First-principles data

[r2SCAN] LiFeO5S (P-1, #2): maximum on-site magnetic moment = 3.66 μB, net magnetization = 0.00 T, energetic preference for ferromagnetism over the lowest-lying alternative ordering = -225.6 meV per magnetic atom